Computed values

At the PBEsol level, the tetragonal Pb1 Se2 Sr1 (110) surface (P4/mmm) (15.4 Å thick layer) shows an EA of 3.40 eV.
At the r2SCAN level, the rhombohedral Li6 O6 U1 (10$\bar{1}$1) surface (R$\bar{3}$m) (15.5 Å thick layer) shows an EA of 2.58 eV.
According to r2SCAN, a film, in (110) orientation, of Au1 Ba2 P1 (around 8 Å in thickness, indices relative to the ordered structure's axes) has an EA of 2.49 eV.
At the WC level, the tetragonal Au2 Ba1 Si1 (110) surface (I4$_{1}$/amd) (3.8 Å thick layer) shows an EA of 3.36 eV.